[DFT (r2SCAN)] In₂RhBa in Cmcm: field gradient Vzz (Ba) = 8.19 ×10²¹ V/m², field gradient's asymmetry (Ba) = 0.49, quadrupole coupling size (Ba) = 46.8 MHz, highest NQR line (Ba) = 24.3 MHz, field gradient Vzz (Rh) = 7.90 ×10²¹ V/m², field gradient's asymmetry (Rh) = 0.06
[r²SCAN+rVV10 shifted to the HSE06 gap] C₈H₄N₂ in Pmn2₁: onset of direct absorption at 1 per μm = 4.41 eV, computed onset above band gap = 0.12 eV, onset of direct absorption at 10 per μm = 4.42 eV, direct absorption at 589 nm = 0.00 per μm, efficiency of an ideal solar cell 0.5 μm thick by direct absorption = 0.0 %
[DFT (r2SCAN)] Fe₆NbTi₅ in Immm: site moments (Nb) = -0.63 μB
[DFT (r2SCAN)] LuPtGa in Pnma: mean Bader basin volume (Lu) = 14.2 Å³, mean Bader basin volume (Pt) = 26.1 Å³, mean Bader basin volume (Ga) = 15.3 Å³